DFT results

1. Sb4SSe2Te3, Br substituting for Se (6-fold site) in a sheet, 1 in 4: DFT-LDA (remark: doubtful) work function 4.56 eV
2. Zr2VN3 [P-3m1], (10-10) surface, 10.9 Å film: GGA-PBE (remark: doubtful) work function 2.86 eV
3. CoCu [No. 187], (11-20) surface, slab thickness = 6.1 Å: GGA-PBEsol work function 4.57 eV
4. ZrN [No. 194], (10-10) surface, slab thickness = 11.0 Å: r²SCAN work function 3.61 eV [observed: ZrN (Fm-3m): work function 3.9 eV]
5. NbSSe, isolated sheet: GGA-PBE (remark: doubtful) work function 5.63 eV
6. Fe3Co2 [R-3m], (0001) surface, 4.1 Å film: r²SCAN work function 4.37 eV
7. Sr4As2O, (100)-oriented film, thickness ≈ 7 Å, indices referred to the ordered cell, Pb substituted for the outermost Sr: GGA-PBE work function 3.31 eV
8. gamma-TiAl, (110) surface, slab thickness = 4.0 Å: GGA-PBE work function 3.91 eV
9. Pt [No. 225], (001) surface, slab thickness = 5.9 Å: RPBE work function 5.50 eV [observed: Pt (fcc (A1), Fm-3m): work function 5.3 eV (thermionic)]
10. TaS2, sheet: GGA-PBEsol work function 5.96 eV
11. rammelsbergite (NiAs2), (100) surface, slab thickness = 9.5 Å: GGA-PBE work function 4.71 eV
12. HfZr, (11-20)-oriented film, approximately 10 Å thick: GGA-PBEsol work function 3.21 eV